Calculated properties

Calculations on monoclinic ordered PtGe0.5Si0.5 (P21/c, no. 14) with PET-OMAD-S (machine-learned potential) yield a bulk modulus of 173 GPa.